DFT results

Bi2FeCrO6 (space group R3); r²SCAN+U; theoretical density 8.42 g/cm³; E_compound − E_competing phases 20 meV atom⁻¹
Li31Mg8Mn7N28 (space group P1); r²SCANh; theoretical density 2.69 g/cm³; E_compound − E_competing phases 44 meV atom⁻¹
Zn5N3 (space group C2/m); DFT (r2SCAN); theoretical density 5.92 g/cm³; E_compound − E_competing phases 32 meV atom⁻¹; cohesive energy 2.71 eV atom⁻¹; total density of states (TDOS) at EF 0.08 per eV per atom
Ce2MnSe4 (space group P21); DFT (r2SCAN); theoretical density 5.57 g/cm³; cohesive energy 4.83 eV atom⁻¹